amorphous InGaZnO4 of low density (4.75 g/cm³), Ga atom (with a share of the trapped electrons; neighbours O at 1.85, 1.88 and 2.02 Å; nearest metal In at 2.88 Å; 1.4 Å from the defect) at an O vacancy (charge 0; the missing O was bonded to 2 In and 1 Ga; nearest metals Ga at 1.4 Å, In at 1.7 Å, In at 2.3 Å, Ga at 3.3 Å and Zn at 3.8 Å)
functional: r2SCAN meta-GGA
remark: a learned potential made the glass
increase in s-electron count within the atomic sphere relative to the same atom without the defect: 0.08